Simulation summary

Formula	Space group	Case	Method	Result
LaSnZn	P6₃/mmc	free holes	HSE06+SOC	Seebeck coefficient at 900 K (doping 1e+18 per cm³) -37 μV/K; Seebeck coefficient at 900 K (doping 1e+19 per cm³) -37 μV/K; Seebeck coefficient at 900 K (doping 1e+20 per cm³) -36 μV/K; Seebeck coefficient at 900 K (doping 1e+21 per cm³) 4 μV/K
half-Heusler AuHoSn	-	-	r²SCAN	electronic permittivity 19.5; ionic permittivity 0.91; refractive index 4.41; birefringence 0.000; reflectance below the gap 0.397; electronic polarisability 15.1 Å³ per formula unit